Calculated properties

DFT (r2SCAN) gives SnAu4Mg5 in P4/mmm a states at Fermi level with spin-orbit coupling of 0.29 per eV per atom.
r2SCAN shifted to the HSE06 gap gives InBa2O3Br in P4/nmm an onset of direct absorption at 1 per μm of 3.85 eV, a calculated onset above band gap of 0.59 eV, an onset of direct absorption at 10 per μm of 4.54 eV, a direct absorption at 589 nm of 0.00 per μm and an efficiency of an ideal solar cell 0.5 μm thick by direct absorption of 0.1 %.
r2SCAN+rVV10 shifted to the HSE06 gap gives PbCa2SrS4 in Imma an onset of direct absorption at 1 per μm of 3.41 eV, a calculated onset above band gap of 0.23 eV, an onset of direct absorption at 10 per μm of 4.02 eV, a direct absorption at 589 nm of 0.00 per μm and an efficiency of an ideal solar cell 0.5 μm thick by direct absorption of 1.7 %.
r2SCAN+rVV10 gives LaKS2 in P6_3/mmc a distance to the next valence band of 0.00 eV.
DFT (r2SCAN) gives IrAg3Cl6F2 in C2/m a states at Fermi level with spin-orbit coupling of 0.59 per eV per atom.
r2SCAN+rVV10 shifted to the HSE06 gap predicts that InYGeS4 in P2_1 has a calculated onset above band gap of 0.35 eV, an onset of direct absorption at 10 per μm of 3.10 eV, a direct absorption at 589 nm of 0.00 per μm and an efficiency of an ideal solar cell 0.5 μm thick by direct absorption of 12.1 %.
DFT (r2SCAN) gives CuPd3Zr2 in P4mm a states at the Fermi level per eV per atom of its element (Zr 4d) of 0.46, a states at the Fermi level per eV per atom of its element (Pd 4d) of 0.081 and a states at the Fermi level per eV per atom of its element (Cu 3d) of 0.032.
DFT (r2SCAN) gives SnGa3Ba2 in Pmm2 a reflectance (450 nm) of 42 %, a reflectance (550 nm) of 39 %, a reflectance (633 nm) of 49 % and a reflectance (650 nm) of 50 %.
r2SCAN+rVV10 predicts that Tl2SI6 in Fm-3m has an electron density of states mass of 0.45 m_e, an effective density of conduction states at 300 K of 7.6e+18 per cm³, a distance to the next conduction band of 1.65 eV, a hole mass of 0.85 m_e, a hole density of states mass of 5.2 m_e and an effective density of valence states at 300 K of 3e+20 per cm³.
DFT (r2SCAN) predicts that OsZrP in Pnma (remark: metallic, and in good metals electrons carry most of the heat) has a bulk over shear modulus of 1.95, a longitudinal sound speed of 6.01 km/s, a transverse sound speed of 3.32 km/s, a mean sound speed of 3.70 km/s, a Debye temperature of 442 K and a minimum lattice thermal conductivity of 1.1 W/(m K).
DFT (r2SCAN) gives Sc2FeNiC in P4/mmm a mean Bader charge (Sc) of 1.60 e, a mean Bader charge (Fe) of -0.01 e, a mean Bader charge (Ni) of -1.35 e and a mean Bader charge (C) of -1.85 e.
DFT (r2SCAN) predicts that Zn3Cu2Ti in P6_3/mmc has a resistivity times mean free path along worst axis of 15.9 ×10⁻¹⁶ Ω m².